At the r2SCAN level, LaLuO3 (lanthanum lutetium oxide) [#156] (-2% equibiaxial strain in (0001)) shows an E_strained − E_unstrained of 11.40 meV/atom and an avg. in-plane stress (+ = tension) of -6.087 GPa.
At the rVV10 level, Ge1 S2 Sb2 Te2 [#160] (+3% equibiaxial strain in (0001)) shows an E_strained − E_unstrained of 12.20 meV/atom and an avg. in-plane stress (+ = tension) of 2.235 GPa.